Simulation summary

According to transition-state theory on r2SCAN on r2SCAN+rVV10 geometries, one Ne atom in compacted amorphous SiO2 (remark: not checked against measurements; the glass is a bond-switching model; uncertain by an order of magnitude or more; a real film may be far more permeable) has a log10 of the permeability in mol/(m s Pa) (dilute gas, 25 °C, median over 5 cells) of -30.3, a log10 of the permeability in mol/(m s Pa) (dilute gas, 200 °C, median over 5 cells) of -24.3, a log10 of the permeability in mol/(m s Pa) (dilute gas, 400 °C, median over 5 cells) of -21.2 and a log10 of the permeability in mol/(m s Pa) (dilute gas, 900 °C, median over 5 cells) of -18.1.